Simulation summary

hybrid DFT (HSE06) gives In3GaSb4 (#215) (temperature: 300) (remark: k-mesh untested) a lattice thermal conductivity (LTC) along the highest-LTC direction, HSE06-BTE, 300 K of 13.55 W/(m·K), a direction-averaged LTC in the isotopically pure limit at 300 K (phonon BTE at the HSE06 level) of 13.63 W/(m·K), a lattice contribution to the a-axis thermal conductivity at 300 K (HSE06 + BTE) of 13.55 W/(m·K), a HSE06-BTE κ_l ∥ b at 300 K of 13.55 W/(m·K) and a lattice thermal conductivity along the c axis at 300 K (BTE, HSE06) of 13.55 W/(m·K). HSE06+D3 gives InGeSe (#166) (temperature: 300, grain: 20) a lattice thermal conductivity (LTC) along the highest-LTC direction, HSE06-BTE, 300 K of 16.68 W/(m·K), a direction-averaged LTC in the isotopically pure limit at 300 K (phonon BTE at the HSE06 level) of 12.62 W/(m·K), a HSE06-BTE ratio of four-phonon to total scattering for heat-conducting modes at T = 300 K of 13.5 %, a Λ at κ_cum/κ_L = 0.5 (HSE06 phonon BTE, 300 K) of 87.7 nm, a lattice contribution to the a-axis thermal conductivity at 300 K (HSE06 + BTE) of 16.68 W/(m·K) and a HSE06-BTE κ_l ∥ b at 300 K of 16.68 W/(m·K). hybrid DFT (HSE06) predicts that CuZn3InS5 (#1) has a lattice thermal conductivity (LTC) along the highest-LTC direction, HSE06-BTE, 300 K of 12.60 W/(m·K). hybrid DFT (HSE06) predicts that X2-Lu2SiO5 has a lattice thermal conductivity (LTC) along the highest-LTC direction, HSE06-BTE, 300 K of 3.78 W/(m·K). hybrid DFT (HSE06) gives AgZnGaS3 (#8) a lattice thermal conductivity (LTC) along the highest-LTC direction, HSE06-BTE, 300 K of 4.69 W/(m·K). hybrid DFT (HSE06) gives chalcopyrite MgSiAs2 (I-42d) a lattice thermal conductivity (LTC) along the highest-LTC direction, HSE06-BTE, 300 K of 19.98 W/(m·K). hybrid DFT (HSE06) predicts that Mg4CdS5 (#160) has a lattice thermal conductivity (LTC) along the highest-LTC direction, HSE06-BTE, 300 K of 19.14 W/(m·K). hybrid DFT (HSE06) gives La2ZnPdO6 (#14) (temperature: 300) a lattice thermal conductivity (LTC) along the highest-LTC direction, HSE06-BTE, 300 K of 4.38 W/(m·K), a direction-averaged LTC in the isotopically pure limit at 300 K (phonon BTE at the HSE06 level) of 3.90 W/(m·K), a HSE06-BTE ratio of four-phonon to total scattering for heat-conducting modes at T = 300 K of 5.7 %, a Λ at κ_cum/κ_L = 0.5 (HSE06 phonon BTE, 300 K) of 34.7 nm, a lattice contribution to the a-axis thermal conductivity at 300 K (HSE06 + BTE) of 4.13 W/(m·K) and a HSE06-BTE κ_l ∥ b at 300 K of 3.27 W/(m·K). hybrid DFT (HSE06) predicts that ZnAlON (#29) (temperature: 300) has a lattice thermal conductivity (LTC) along the highest-LTC direction, HSE06-BTE, 300 K of 32.36 W/(m·K), a direction-averaged LTC in the isotopically pure limit at 300 K (phonon BTE at the HSE06 level) of 29.82 W/(m·K), a HSE06-BTE ratio of four-phonon to total scattering for heat-conducting modes at T = 300 K of 4.4 %, a Λ at κ_cum/κ_L = 0.5 (HSE06 phonon BTE, 300 K) of 312.3 nm, a lattice contribution to the a-axis thermal conductivity at 300 K (HSE06 + BTE) of 28.92 W/(m·K) and a HSE06-BTE κ_l ∥ b at 300 K of 24.72 W/(m·K). hybrid DFT (HSE06) predicts that K2SnTe5 (#140) (temperature: 300) has a lattice thermal conductivity (LTC) along the highest-LTC direction, HSE06-BTE, 300 K of 0.88 W/(m·K), a direction-averaged LTC in the isotopically pure limit at 300 K (phonon BTE at the HSE06 level) of 0.50 W/(m·K), a HSE06-BTE ratio of four-phonon to total scattering for heat-conducting modes at T = 300 K of 16.0 %, a Λ at κ_cum/κ_L = 0.5 (HSE06 phonon BTE, 300 K) of 7.1 nm, a lattice contribution to the a-axis thermal conductivity at 300 K (HSE06 + BTE) of 0.31 W/(m·K) and a HSE06-BTE κ_l ∥ b at 300 K of 0.31 W/(m·K). HSE06+D3 gives ZrGeO3 (#148) (temperature: 300) a lattice thermal conductivity (LTC) along the highest-LTC direction, HSE06-BTE, 300 K of 7.84 W/(m·K), a direction-averaged LTC in the isotopically pure limit at 300 K (phonon BTE at the HSE06 level) of 5.98 W/(m·K), a HSE06-BTE ratio of four-phonon to total scattering for heat-conducting modes at T = 300 K of 6.2 %, a Λ at κ_cum/κ_L = 0.5 (HSE06 phonon BTE, 300 K) of 45.0 nm, a lattice contribution to the a-axis thermal conductivity at 300 K (HSE06 + BTE) of 7.84 W/(m·K) and a HSE06-BTE κ_l ∥ b at 300 K of 7.84 W/(m·K). hybrid DFT (HSE06) gives AlGeO3 (#162) a lattice thermal conductivity (LTC) along the highest-LTC direction, HSE06-BTE, 300 K of 56.18 W/(m·K). hybrid DFT (HSE06) predicts that BaWN3 (#14) has a lattice thermal conductivity (LTC) along the highest-LTC direction, HSE06-BTE, 300 K of 3.09 W/(m·K). hybrid DFT (HSE06) predicts that ThB4O8 (C2/c) has a lattice thermal conductivity (LTC) along the highest-LTC direction, HSE06-BTE, 300 K of 12.31 W/(m·K) and a Δκ_L/κ_L from natural to isotopically pure composition (HSE06, 300 K) of 1.25 %. hybrid DFT (HSE06) predicts that beta-Ca2SiO4 (temperature: 300) has a lattice thermal conductivity (LTC) along the highest-LTC direction, HSE06-BTE, 300 K of 2.80 W/(m·K), a direction-averaged LTC in the isotopically pure limit at 300 K (phonon BTE at the HSE06 level) of 2.43 W/(m·K), a HSE06-BTE ratio of four-phonon to total scattering for heat-conducting modes at T = 300 K of 14.3 %, a Λ at κ_cum/κ_L = 0.5 (HSE06 phonon BTE, 300 K) of 9.5 nm, a lattice contribution to the a-axis thermal conductivity at 300 K (HSE06 + BTE) of 2.20 W/(m·K) and a HSE06-BTE κ_l ∥ b at 300 K of 2.80 W/(m·K). hybrid DFT (HSE06) predicts that Ba3Sn2 (P4/mbm) (temperature: 300) (remark: without scattering by electrons; metallic, and in good metals electrons carry most of the heat; the lattice part leaves out scattering by electrons, so may be too high) has a lattice thermal conductivity (LTC) along the highest-LTC direction, HSE06-BTE, 300 K of 0.84 W/(m·K), a direction-averaged LTC in the isotopically pure limit at 300 K (phonon BTE at the HSE06 level) of 0.81 W/(m·K), a lattice contribution to the a-axis thermal conductivity at 300 K (HSE06 + BTE) of 0.79 W/(m·K), a HSE06-BTE κ_l ∥ b at 300 K of 0.79 W/(m·K) and a lattice thermal conductivity along the c axis at 300 K (BTE, HSE06) of 0.84 W/(m·K). hybrid DFT (HSE06) predicts that Ag2InAlSe4 (#82) (temperature: 300) has a lattice thermal conductivity (LTC) along the highest-LTC direction, HSE06-BTE, 300 K of 1.13 W/(m·K), a direction-averaged LTC in the isotopically pure limit at 300 K (phonon BTE at the HSE06 level) of 1.12 W/(m·K), a HSE06-BTE ratio of four-phonon to total scattering for heat-conducting modes at T = 300 K of 28.5 %, a Λ at κ_cum/κ_L = 0.5 (HSE06 phonon BTE, 300 K) of 52.1 nm, a lattice contribution to the a-axis thermal conductivity at 300 K (HSE06 + BTE) of 1.13 W/(m·K) and a HSE06-BTE κ_l ∥ b at 300 K of 1.13 W/(m·K). hybrid DFT (HSE06) predicts that BiMg2GaN4 (#31) has a lattice thermal conductivity (LTC) along the highest-LTC direction, HSE06-BTE, 300 K of 56.00 W/(m·K). hybrid DFT (HSE06) gives SrMg5O6 (#12) (temperature: 300) a lattice thermal conductivity (LTC) along the highest-LTC direction, HSE06-BTE, 300 K of 4.15 W/(m·K), a direction-averaged LTC in the isotopically pure limit at 300 K (phonon BTE at the HSE06 level) of 3.41 W/(m·K), a HSE06-BTE ratio of four-phonon to total scattering for heat-conducting modes at T = 300 K of 14.8 %, a Λ at κ_cum/κ_L = 0.5 (HSE06 phonon BTE, 300 K) of 12.6 nm, a lattice contribution to the a-axis thermal conductivity at 300 K (HSE06 + BTE) of 3.46 W/(m·K) and a HSE06-BTE κ_l ∥ b at 300 K of 2.59 W/(m·K). hybrid DFT (HSE06) predicts that Ba4PdO6 (#167) has a lattice thermal conductivity (LTC) along the highest-LTC direction, HSE06-BTE, 300 K of 3.08 W/(m·K). hybrid DFT (HSE06) predicts that PtSiSb (#61) (temperature: 300) (remark: k-mesh untested) has a lattice thermal conductivity (LTC) along the highest-LTC direction, HSE06-BTE, 300 K of 23.32 W/(m·K), a direction-averaged LTC in the isotopically pure limit at 300 K (phonon BTE at the HSE06 level) of 18.70 W/(m·K), a lattice contribution to the a-axis thermal conductivity at 300 K (HSE06 + BTE) of 23.32 W/(m·K), a HSE06-BTE κ_l ∥ b at 300 K of 17.64 W/(m·K) and a lattice thermal conductivity along the c axis at 300 K (BTE, HSE06) of 14.32 W/(m·K). hybrid DFT (HSE06) gives CuCd2GaS4 (#82) (temperature: 300) a lattice thermal conductivity (LTC) along the highest-LTC direction, HSE06-BTE, 300 K of 6.72 W/(m·K), a direction-averaged LTC in the isotopically pure limit at 300 K (phonon BTE at the HSE06 level) of 6.65 W/(m·K), a HSE06-BTE ratio of four-phonon to total scattering for heat-conducting modes at T = 300 K of 18.3 %, a Λ at κ_cum/κ_L = 0.5 (HSE06 phonon BTE, 300 K) of 145.5 nm, a lattice contribution to the a-axis thermal conductivity at 300 K (HSE06 + BTE) of 6.72 W/(m·K) and a HSE06-BTE κ_l ∥ b at 300 K of 6.72 W/(m·K). hybrid DFT (HSE06) gives LaInS3 (#62) (temperature: 300) a lattice thermal conductivity (LTC) along the highest-LTC direction, HSE06-BTE, 300 K of 2.06 W/(m·K), a direction-averaged LTC in the isotopically pure limit at 300 K (phonon BTE at the HSE06 level) of 1.74 W/(m·K), a HSE06-BTE ratio of four-phonon to total scattering for heat-conducting modes at T = 300 K of 5.0 %, a Λ at κ_cum/κ_L = 0.5 (HSE06 phonon BTE, 300 K) of 16.8 nm, a lattice contribution to the a-axis thermal conductivity at 300 K (HSE06 + BTE) of 1.53 W/(m·K) and a HSE06-BTE κ_l ∥ b at 300 K of 2.06 W/(m·K). hybrid DFT (HSE06) gives SrTi2O5 (#59) (temperature: 300) a lattice thermal conductivity (LTC) along the highest-LTC direction, HSE06-BTE, 300 K of 9.34 W/(m·K), a direction-averaged LTC in the isotopically pure limit at 300 K (phonon BTE at the HSE06 level) of 6.29 W/(m·K), a HSE06-BTE ratio of four-phonon to total scattering for heat-conducting modes at T = 300 K of 5.0 %, a Λ at κ_cum/κ_L = 0.5 (HSE06 phonon BTE, 300 K) of 18.0 nm, a lattice contribution to the a-axis thermal conductivity at 300 K (HSE06 + BTE) of 9.34 W/(m·K) and a HSE06-BTE κ_l ∥ b at 300 K of 5.39 W/(m·K). hybrid DFT (HSE06) gives Hf2AgN (#194) (temperature: 300) (remark: without scattering by electrons; metallic, and in good metals electrons carry most of the heat; the lattice part leaves out scattering by electrons, so may be too high) a lattice thermal conductivity (LTC) along the highest-LTC direction, HSE06-BTE, 300 K of 9.91 W/(m·K), a direction-averaged LTC in the isotopically pure limit at 300 K (phonon BTE at the HSE06 level) of 8.05 W/(m·K), a lattice contribution to the a-axis thermal conductivity at 300 K (HSE06 + BTE) of 9.91 W/(m·K), a HSE06-BTE κ_l ∥ b at 300 K of 9.91 W/(m·K) and a lattice thermal conductivity along the c axis at 300 K (BTE, HSE06) of 3.90 W/(m·K). hybrid DFT (HSE06) gives CaSO3 (#148) (temperature: 300) a lattice thermal conductivity (LTC) along the highest-LTC direction, HSE06-BTE, 300 K of 2.34 W/(m·K), a direction-averaged LTC in the isotopically pure limit at 300 K (phonon BTE at the HSE06 level) of 1.99 W/(m·K), a HSE06-BTE ratio of four-phonon to total scattering for heat-conducting modes at T = 300 K of 21.6 %, a Λ at κ_cum/κ_L = 0.5 (HSE06 phonon BTE, 300 K) of 16.2 nm, a lattice contribution to the a-axis thermal conductivity at 300 K (HSE06 + BTE) of 1.81 W/(m·K) and a HSE06-BTE κ_l ∥ b at 300 K of 1.81 W/(m·K). hybrid DFT (HSE06) predicts that Ca3GaN3 (#176) has a lattice thermal conductivity (LTC) along the highest-LTC direction, HSE06-BTE, 300 K of 8.42 W/(m·K). hybrid DFT (HSE06) predicts that ScAlO3 perovskite (#62) (temperature: 300) has a lattice thermal conductivity (LTC) along the highest-LTC direction, HSE06-BTE, 300 K of 11.67 W/(m·K), a direction-averaged LTC in the isotopically pure limit at 300 K (phonon BTE at the HSE06 level) of 10.90 W/(m·K), a HSE06-BTE ratio of four-phonon to total scattering for heat-conducting modes at T = 300 K of 8.0 %, a Λ at κ_cum/κ_L = 0.5 (HSE06 phonon BTE, 300 K) of 38.3 nm, a lattice contribution to the a-axis thermal conductivity at 300 K (HSE06 + BTE) of 10.83 W/(m·K) and a HSE06-BTE κ_l ∥ b at 300 K of 10.09 W/(m·K). hybrid DFT (HSE06) predicts that CuHgMn2O6 (#2) (temperature: 300, grain: 20) (remark: without scattering by spins) has a lattice thermal conductivity (LTC) along the highest-LTC direction, HSE06-BTE, 300 K of 4.21 W/(m·K), a direction-averaged LTC in the isotopically pure limit at 300 K (phonon BTE at the HSE06 level) of 3.42 W/(m·K), a lattice contribution to the a-axis thermal conductivity at 300 K (HSE06 + BTE) of 3.99 W/(m·K), a HSE06-BTE κ_l ∥ b at 300 K of 4.14 W/(m·K) and a lattice thermal conductivity along the c axis at 300 K (BTE, HSE06) of 2.18 W/(m·K). hybrid DFT (HSE06) gives Sr2Ge3O8 (#186) a lattice thermal conductivity (LTC) along the highest-LTC direction, HSE06-BTE, 300 K of 3.70 W/(m·K). hybrid DFT (HSE06) predicts that CuNbO3F (P-1) (temperature: 300) (remark: without scattering by spins) has a lattice thermal conductivity (LTC) along the highest-LTC direction, HSE06-BTE, 300 K of 7.15 W/(m·K), a direction-averaged LTC in the isotopically pure limit at 300 K (phonon BTE at the HSE06 level) of 5.43 W/(m·K), a lattice contribution to the a-axis thermal conductivity at 300 K (HSE06 + BTE) of 5.05 W/(m·K), a HSE06-BTE κ_l ∥ b at 300 K of 4.48 W/(m·K) and a lattice thermal conductivity along the c axis at 300 K (BTE, HSE06) of 6.02 W/(m·K). hybrid DFT (HSE06) gives In2Si2O7 (#12) (temperature: 300) a lattice thermal conductivity (LTC) along the highest-LTC direction, HSE06-BTE, 300 K of 10.63 W/(m·K), a direction-averaged LTC in the isotopically pure limit at 300 K (phonon BTE at the HSE06 level) of 9.02 W/(m·K), a HSE06-BTE ratio of four-phonon to total scattering for heat-conducting modes at T = 300 K of 11.2 %, a Λ at κ_cum/κ_L = 0.5 (HSE06 phonon BTE, 300 K) of 49.9 nm, a lattice contribution to the a-axis thermal conductivity at 300 K (HSE06 + BTE) of 8.48 W/(m·K) and a HSE06-BTE κ_l ∥ b at 300 K of 7.93 W/(m·K).